Computed values

| compound | space group | functional | mixing energy relative to MgO and NiO in the Fm-3m structure [meV atom⁻¹] |
|---|---|---|---|
| NiMgO2 | P4/mmm | PET-OMat-S (machine-learned potential) | -17.16 |